Simulation summary

Formula & Space group & Case & Theory & Remark & Result \\
\hline
Bi1 P1 Ti2 & #194 & - & hybrid DFT (HSE06) & doubtful: it includes the strain energy of another functional's geometry & formation enthalpy -0.9 eV/atom \\
TaNbRu6 & I4/mmm & Pb substituting for Ta, 1 in 4 & MACE-MPA-0 (machine-learned potential) & - & energy of substitution 2.8 eV \\
As3 Te1 Y4 & #194 & selenium at the tellurium position, site fraction 1/6 & DFT (r2SCAN) & - & energy of substitution -0.7 eV \\
Au1 Cu1 Mg1 Y1(110) surface & #216 & film 9.5 angstroms in thickness & hybrid DFT (HSE06) & - & work function 3.1 eV \\